crystal  system  functional  remark  result
layered hexagonal (held flat) GaN with B on 4.17% of the cation sites  stress-free, one quasi-random Ga46B2N48 cell  r2SCAN+rVV10  not checked against measurements  relative energy with respect to the wurtzite phase 472.4 meV per formula unit
amorphous form of Ga2O3  Ga atom (bonded to 4 O; 3.76 Å from the defect) at interstitial H (charge +1; as a hydroxyl; nearest metals Ga at 2.5 Å, Ga at 2.6 Å, Ga at 2.6 Å, Ga at 3.2 Å and Ga at 3.3 Å)  LAK on r2SCAN geometries  such values missed their lab check; a learned potential made the glass  ⁷¹Ga quadrupolar coupling constant C_Q -7.7 MHz